First-principles data

amorphous Ga-Zn mixed oxide with a molar Ga-to-Zn ratio of 1:1, Ga atom (neighbours O at 1.83, 1.85, 1.89 and 1.92 Å; nearest metal Zn at 2.93 Å; 4.14 Å from the defect) at an O vacancy (charge +1; the missing O was bonded to 1 Ga and 2 Zn; nearest metals Zn at 1.7 Å, Ga at 1.9 Å, Zn at 2.1 Å, Ga at 3.1 Å and Ga at 3.4 Å) by LAK on r2SCAN geometries (remark: not checked against measurements; a learned potential made the glass; the isotropic part lacks core polarization; this form is never the stable one in HSE06) -> isotropic average Tr(A)/3 of the ⁶⁹Ga hyperfine tensor 47.1 MHz, principal value of A(⁶⁹Ga) with the smallest magnitude 44.5 MHz, intermediate-magnitude principal value of the ⁶⁹Ga hyperfine tensor 44.8 MHz, principal value of A(⁶⁹Ga) with the largest magnitude 52.0 MHz
amorphous Ga2O3, Ga atom (neighbours O at 1.85, 1.88, 1.91, 1.95 and 2.03 Å; nearest metal Ga at 2.85 Å; 5.25 Å from the defect) at an O vacancy holding one H (charge 0; as H on metal; the missing O was bonded to 3 Ga; nearest metals Ga at 1.8 Å, Ga at 2.2 Å, Ga at 2.2 Å, Ga at 3.0 Å and Ga at 3.2 Å) by LAK on r2SCAN geometries (remark: not checked against measurements; a learned potential made the glass; the isotropic part lacks core polarization; this form is never the stable one in HSE06) -> isotropic average Tr(A)/3 of the ⁶⁹Ga hyperfine tensor 54.5 MHz, principal value of A(⁶⁹Ga) with the smallest magnitude 52.5 MHz, intermediate-magnitude principal value of the ⁶⁹Ga hyperfine tensor 52.6 MHz, principal value of A(⁶⁹Ga) with the largest magnitude 58.4 MHz
amorphous Ga-Zn oxide (Ga:Zn = 5:1), Ga atom (neighbours O at 1.86, 1.86, 1.87 and 1.95 Å; nearest metal Ga at 3.05 Å; 4.72 Å from the defect) at an O vacancy (charge +1; the missing O was bonded to 2 Ga and 1 Zn; nearest metals Ga at 1.8 Å, Ga at 2.1 Å, Zn at 2.4 Å, Ga at 2.8 Å and Ga at 3.2 Å) by r2SCAN (remark: not checked against measurements; a learned potential made the glass; this method's Ga and In couplings were 30 to 70% too small in two measured radicals; the isotropic part lacks core polarization; this form is never the stable one in HSE06) -> isotropic average Tr(A)/3 of the ⁶⁹Ga hyperfine tensor 214 MHz, principal value of A(⁶⁹Ga) with the smallest magnitude 210 MHz, intermediate-magnitude principal value of the ⁶⁹Ga hyperfine tensor 211 MHz, principal value of A(⁶⁹Ga) with the largest magnitude 222 MHz
amorphous InGaZnO4, Ga atom (neighbours O at 1.83, 1.86, 1.87 and 2.16 Å; nearest metal Zn at 2.70 Å; 1.83 Å from the defect) at an O vacancy (charge +1; the missing O was bonded to 1 Ga and 2 Zn; nearest metals Zn at 1.8 Å, Ga at 1.8 Å, Zn at 2.3 Å, Zn at 2.6 Å and Zn at 3.2 Å) by HSE06 on r2SCAN geometries (remark: not checked against measurements; a learned potential made the glass; it may ionize in a larger cell; this method's Ga and In couplings were 30 to 70% too small in two measured radicals; the isotropic part lacks core polarization; this form is never the stable one in HSE06) -> isotropic average Tr(A)/3 of the ⁶⁹Ga hyperfine tensor 798 MHz, principal value of A(⁶⁹Ga) with the smallest magnitude 760 MHz, intermediate-magnitude principal value of the ⁶⁹Ga hyperfine tensor 762 MHz, principal value of A(⁶⁹Ga) with the largest magnitude 871 MHz